First-principles data

compound; symmetry; system; theory; result
TiSi₂ (titanium disilicide); Fddd, no. 70; He diffusing interstitially, highest-energy transition state of 3D migration, He with 4 Si and 2 Ti neighbors, host Si off-site; r2SCAN; "vibrational energy ħω of He in the fixed host (lower of two modes across the path) 53 meV; vibrational energy ħω of He in the fixed host (higher of two modes across the path) 88 meV"
Rh (elemental rhodium); Fm3̄m, no. 225; interstitial He atom, energetically preferred site, He with 6 neighboring Rh; r2SCAN; "vibrational energy ħω of He in the fixed host (lowest of three modes) 52 meV; vibrational energy ħω of He in the fixed host (middle of three modes) 67 meV; vibrational energy ħω of He in the fixed host (highest of three modes) 67 meV"
CuAl₂ (copper dialuminide); I4/mcm, no. 140; interstitial He atom, lowest-energy site, He coordinated by 2 Al, host Al pushed off lattice sites; r2SCAN; "vibrational energy ħω of He in the fixed host (lowest of three modes) 44 meV; vibrational energy ħω of He in the fixed host (middle of three modes) 49 meV; vibrational energy ħω of He in the fixed host (highest of three modes) 53 meV"
Ni; Fm-3m; He migration by the interstitial mechanism, ferromagnetic, at the highest saddle for diffusion in three dimensions, He next to 4 Ni; RPBE; "vibrational energy ħω of He in the fixed host (lower of two modes across the path) 51 meV; vibrational energy ħω of He in the fixed host (higher of two modes across the path) 66 meV"
Cu (copper); Fm3̄m, no. 225; He diffusing interstitially, at the highest-energy saddle point for 3D diffusion, He coordinated by 3 Cu; r2SCAN; "vibrational energy ħω of He in the fixed host (lower of two modes across the path) 65 meV; vibrational energy ħω of He in the fixed host (higher of two modes across the path) 65 meV"
W (wolfram); Im3̄m, no. 229; one helium atom captured by a single vacancy, He adjacent to 14 W; r2SCAN; "vibrational energy ħω of He in the fixed host (lowest of three modes) 61 meV; vibrational energy ħω of He in the fixed host (middle of three modes) 61 meV; vibrational energy ħω of He in the fixed host (highest of three modes) 61 meV"
NiSi; Pnma; He migration by the interstitial mechanism, on the way He takes a site of Si and pushes that atom out, at the highest saddle for diffusion in three dimensions, He next to 2 Ni and 1 Si, host Si displaced off the lattice sites; r2SCAN; "vibrational energy ħω of He in the fixed host (lower of two modes across the path) 59 meV; vibrational energy ħω of He in the fixed host (higher of two modes across the path) 89 meV"